First-principles data

WOF4/t-WSi2(112) (Si-terminated) was studied in optB88-vdW//rev-vdW-DF2 (remark: the same calculation in rev-vdW-DF2 missed its lab check), where its ΔE_ads (negative for stable adsorption) equals -0.69 eV and its formation energy relative to W(s), HF(g), H2O(g) and H2(g) equals -3.20 eV.